First-principles data

HoCd4 [Imma], (011) surface / r²SCAN / work function Φ: 4.0 eV
TiNiGe [Pnma], (112) facet, nonmagnetic calculation / r²SCAN / work function Φ: 4.5 eV
TiAu4 [I4/m], (231) surface / r²SCAN / work function Φ: 4.9 eV
D03 Fe3Ga [Fm-3m], (331) surface / GGA-PBEsol / work function Φ: 4.5 eV
FePt2Be [I4/mmm], (001) facet / r²SCAN / work function Φ: 3.7 eV
Mn5Co2 [C2/m], (20-3) facet / r²SCAN / work function Φ: 3.7 eV
Mg3Rh3Ge [R-3m], (01-12) facet / r²SCAN / work function Φ: 4.0 eV
Mn3Fe5 [Cmmm], (111) surface / r²SCAN / work function Φ: 4.1 eV
Ti4Ge3Si [P21/m], (100) facet / r²SCAN / work function Φ: 4.0 eV
ZrNbP [Pnma], (112) facet / r²SCAN / work function Φ: 3.8 eV
Lu2FeAl3 [R-3m], (12-32) facet / r²SCAN / work function Φ: 3.7 eV
Zr5NiSb3 [P63/mcm], (10-10) facet, nonmagnetic calculation / r²SCAN / work function Φ: 4.1 eV
Ta4NiGa [P4/nbm], (310) surface, no spin / r²SCAN / work function Φ: 4.3 eV
CaLa2Bi2 [P4/mbm], (110) surface / r²SCAN / work function Φ: 3.1 eV
CuHgTe2 [I-42d], (110) facet / r²SCAN / work function Φ: 5.3 eV
V2Mn4Al3 [P-3m1], (0001) facet / r²SCAN / work function Φ: 4.5 eV
Sr2Rh [Fm-3m], (110) facet / r²SCAN / work function Φ: 2.5 eV
CuPN2 [I-42d], (102) facet / r2SCAN+rVV10 / work function Φ: 5.5 eV
PdIn2 [Fm-3m], (111) facet / r²SCAN / work function Φ: 4.2 eV
Sr4Nb5O15 [C2/m], (100) facet / r²SCAN / work function Φ: 2.9 eV
TaFeGe [Pnma], (013) surface / r²SCAN / work function Φ: 4.4 eV
L12 TaIr3 [Pm-3m], (221) facet / r²SCAN / work function Φ: 4.8 eV
GdCoC [P42/mmc], (102) facet / r²SCAN / work function Φ: 3.5 eV
BaAg2In5 [Immm], (103) facet / r²SCAN / work function Φ: 3.8 eV